## Ru(EtCp)2 adsorbed on Ru(0001) precovered with 1.3 (EtCp) per nm², slab cell with a surface area of 1.59 nm²
rev-vdW-DF2 results
shortest C-Ru distance (adsorbate C, surface Ru): 2.36 Å
shortest H-Ru distance (adsorbate H, surface Ru): 1.96 Å
longest carbon-carbon bond length in the adsorbate: 1.53 Å
maximum Ru-C bond length within the adsorbate: 2.25 Å
intramolecular C–H bond length of the adsorbed species: 1.15 Å